Computed values

Compound  Symmetry  Case  Functional  Remark  Result
clean Ru(0001)  -  bis(cyclopentadienyl)nickel adsorbed, cell footprint 1.01 nm²  r²SCAN+rVV10  crowded by its periodic images; the adsorbed molecule has a nearly broken bond  energy of molecular adsorption, with negative values meaning bound -3.96 eV
Al on Zr's site in a stack of monoclinic ZrO2(010) between TiN(001) electrodes  -  N = 9.2×10¹³ cm⁻², 2.4 Å from the electrode's outermost plane at interface 1, site with 1 N and 6 O bonds  r2SCAN  one site in one model; not checked against measurements  formation energy at the Fermi level of the electrode, with fcc Al and hcp Zr as reservoirs 2.17 eV
a Si dangling bond (backed by two N and one O) near the interface of Si2N2O on Si(001)  -  3.4 Å into the amorphous Si2N2O from interface 2  r2SCAN  one site in one model; one charge is only metastable; the same calculation in HSE06 missed its lab check  +1/0 trap level above the silicon valence band edge 1.35 eV; +1/-1 trap level above the silicon valence band edge 1.27 eV; 0/-1 trap level above the silicon valence band edge 1.18 eV
gaseous W(CO)5  -  name: pentacarbonyltungsten  ωB97M-V without VV10//ωB97X-D3(BJ)  -  electric dipole moment 2.95 D
excess Ag atom in non-crystalline Na2Si2O5  -  E_F − E_VBM = E_g/2  HSE06 on r²SCAN geometries  not checked against measurements; a learned potential made the glass  minimum-energy charge state q 1 e
V_O near the SiO2/Si(110) interface  -  0.6 Å from interface 2 in a-SiO2, coordinated by 2 Si  HSE06  one site in one model; this method missed its lab check  isotropic HFCC (29Si) of the atom with the largest spin population, charge state +1 -238.1 MHz
Ni–Hg pair (neutral atoms, isolated)  -  spin treatment: unrestricted, state: lowest found  scalar-relativistic r²SCAN  -  net unpaired electron count at an internuclear distance of 1.4 Å 0.00; net unpaired electron count at an internuclear distance of 1.5 Å 0.00; net unpaired electron count at an internuclear distance of 1.6 Å 0.00; net unpaired electron count at an internuclear distance of 2 Å 2; net unpaired electron count at an internuclear distance of 2.2 Å 2; net unpaired electron count at an internuclear distance of 2.4 Å 2
amorphous In-Ga-Zn-O (In:Ga:Zn = 2:2:1)  -  O atom (bonded to 2 In and 2 Zn at 1.97 to 2.27 Å), non-defective cell, melt-quench realization 1  HSE06 on r²SCAN geometries  such values missed their lab check; a learned potential made the glass  C_Q (e²qQ/h) of ¹⁷O -1.70 MHz
tetragonal (P42/nmc) HfO2 with Sn on 6.25% of the cation sites  -  clamped to the polar phase's (111) plane at -2% biaxial strain, in its own lowest orientation, one quasi-random Hf30Sn2O64 cell  LDA  not checked against measurements; the tetragonal cell is distorted, and is tetragonal only on average  shortest edge length of the pseudo-cubic unit cell 5.057 Å; b_pc (a_pc ≤ b_pc ≤ c_pc) 5.060 Å; maximum pseudocubic lattice parameter 5.195 Å
B-doped SiGe (F-43m, 7.3×10²⁰ cm⁻³, 3.12% of Ge sites substituted)  -  ordered alloy supercell, periodic charge-neutral doping, pristine r2SCAN lattice constants, SOC not included  TASK on r²SCAN geometries  not checked against measurements  computed undoped host band gap 1.105 eV
bare W(110)  -  MoCl5 adsorbed on a full inhibitor layer of bis(dimethylamino)dimethylsilane (bound by SiMe2(NMe2)2 → SiC4H12N* + C2H6N*; 1.3 per nm²), less one molecule per cell,, 1.48 nm² cell, gas at 10 Pa  transition-state theory on r²SCAN+rVV10  not checked against measurements; with estimated vibrations  log10 of the equilibrium fractional coverage by the intact molecule at 400 °C, ignoring reactions 0.0
gas-phase reaction AsH2(NEtMe) → AsH + HNEtMe  -  -  CCSD(T)//PBE0-D3(BJ)  not checked against measurements  reaction enthalpy at 298 K 120.3 kJ/mol
h-BN  P63/mmc, hexagonal  vacancy–H defect pair (V_N–H_i), at the measured lattice, charge -1, spin 1/2, about Cs symmetry, nucleus: B with 3 N at 1.42 to 1.43 Å, 2.39 Å from the atom with the most spin  DD-PBE0 on HSE06 geometries  -  a_iso(¹¹B) 5.32 MHz; dipolar hyperfine coupling T of ¹¹B (A∥ = a_iso + 2T) 3.54 MHz; ¹¹B quadrupolar coupling constant C_Q 3.61 MHz; net unpaired spin inside the atomic Voronoi polyhedron 0.051 electrons
gas-phase reaction Mo(cyclo[CH2CHCHCHCHCHCH])(CO)2 + cyclo[NHSiH2NHSiH2] → MoH(cyclo[CH2CHCHCHCHCHCH])(cyclo[NSiH2NHSiH2])(CO)2  -  second reactant: a molecular model of a silazane ring of two Si; surface modeled: silicon nitride  transition-state theory with Eckart tunneling on PBE0-D3(BJ)//ωB97X-D3(BJ)  not checked against measurements; a structure keeps a stray imaginary mode  log₁₀[k_∞(100 °C)/(cm³ molec⁻¹ s⁻¹)] -14.9; log₁₀[k_∞(200 °C)/(cm³ molec⁻¹ s⁻¹)] -15.0; log₁₀[k_∞(300 °C)/(cm³ molec⁻¹ s⁻¹)] -15.0; log₁₀[k_∞(400 °C)/(cm³ molec⁻¹ s⁻¹)] -15.0
wurtzite GaN with 25% Zn and 8.33% W on the cation sublattice  -  zero pressure, one Ga32Zn12W4N48 SQS, single-domain state  r²SCAN+rVV10  not checked against measurements; the gap is narrow, which makes responses unsure  elastic stiffness C11 290 GPa; elastic stiffness C12 121 GPa; elastic stiffness C13 97 GPa; elastic stiffness C33 319 GPa; elastic stiffness C44 75 GPa
the aqueous half-reaction [MoO3Cl]⁻ + 2 H2O + H⁺ + e⁻ ⇌ [MoOCl(OH)3(H2O)]⁻  -  -  LC-ωPBE-D3(BJ)/SMD//B3LYP-D4 with no outer waters  the same calculation in ωB97M-V/SMD missed its lab check; the method's mean absolute error on like measurements is 0.44 V  standard electrode potential vs SHE 0.09 V
the gas-phase reaction In(tBu)3 → InH(tBu)2 + Me2C=CH2  -  -  r²SCAN-D4//PBE0-D3(BJ)  not checked against measurements  reaction enthalpy at 298 K 70.1 kJ/mol
Si(100)-(2×1) surface with every surface dimer terminated by one H per atom  -  etch step (*Si)2(*SiH)SiF + HF(g) + HF(g) → (*Si)(*SiH)SiF2 + *SiH + HF(g) (HF breaking the Si-Si back bond, with a second HF as the proton's relay), simulation cell with a 1.18 nm² cross-section parallel to the surface  transition-state theory on r²SCAN+rVV10  this method missed its lab check on barriers  log10 k_ads→TS (s⁻¹) at 25 °C, adsorbed state as reactant -7.6; log10 k_ads→TS (s⁻¹) at 250 °C, adsorbed state as reactant 0.8; log10 k_ads→TS (s⁻¹) at 600 °C, adsorbed state as reactant 5.3
gas-phase ion-pair formation e⁻ + WO2(OiPr)2 → WO2(OiPr)⁻ + OiPr⁺ (rearranged) + e⁻  -  -  ωB97M-V//ωB97X-D3(BJ)  not checked against measurements  0 K thermochemical limit for the reaction 8.20 eV
the gas-phase dissociative electron attachment e⁻ + Nb(NtBu)Cl2 → NbCl2 + NtBu⁻  -  -  r²SCAN-D4//ωB97X-D3(BJ)  not checked against measurements  0 K thermochemical limit for the reaction 5.00 eV
MgCp2 adsorbed on α-cristobalite SiO2(101) with 2.4 OSiMe3 and 2.4 OH per nm²  -  not dissociated, surface concentration 0.61E14 cm-2  r²SCAN+rVV10  not checked against measurements; one of several forms of this termination  E_ad (negative values indicate attraction to the surface) -0.46 eV
reaction Cu(Me-amd)* → Cu* + Me-amd* on Al-terminated θ-CuAl2(001)  -  Me-amd: N,N'-dimethylacetamidinate  r²SCAN+rVV10//rev-vdW-DF2  the same calculation in rev-vdW-DF2 missed its lab check; no saddle, as the path falls straight to the products  energy barrier of the proposed pathway from the adsorbed reactant 0.43 eV; E_a,app along the proposed path (gas-phase reactant as reference) -4.40 eV
wurtzite-type AlN with yttrium substituted on 41.7% of the cation sites  -  fully relaxed, single Al28Y20N48 SQS  r2SCAN  the same calculation in r2SCAN+rVV10 missed its lab check  high-frequency relative permittivity ε_∞ perpendicular to c 5.33; ion-clamped dielectric constant parallel to c 5.40
wet chemical oxidation of the Si-Si bond of SiH(SiH3)(OH)-SiH3 (Si cluster model) with aqueous H2O2  -  3 additional explicit water molecules, 1 M etchant, single-step oxidation  LC-ωPBE-D3(BJ)/SMD//B3LYP-D4  this method missed its lab check; a lower path may exist  Gibbs free energy barrier at 25 °C (largest rise from the reactants or any preceding minimum) 126.9 kJ/mol; base-10 logarithm of the per-bond Eyring rate in s⁻¹ at 25 °C and an etchant concentration of 1 mol L⁻¹ -9.4